We ran r2SCAN+U on the (110) face of monoclinic As$_{2}$Mn$_{2}$O$_{7}$ [C2/m, No. 12] (terminated by 2 O over Mn) and found that its tensile surface stress averaged over directions is 1.9 N/m. We ran DFT-r2SCAN on the (101) face of tetragonal Au$_{2}$Mn [I4/mmm, No. 139] (terminated by Au over Mn) and found that its tensile surface stress averaged over directions is 1.2 N/m. We ran DFT-r2SCAN on the (110) face of orthorhombic CuSn$_{2}$Sr [Cmcm, No. 63] (terminated by Sr over Sn) and found that its tensile surface stress averaged over directions is 0.9 N/m. We ran DFT-r2SCAN on the (001) face of monoclinic N$_{3}$ScW [P2$_{1}$/m, No. 11] (terminated by N over W) and found that its tensile surface stress averaged over directions is 2.6 N/m.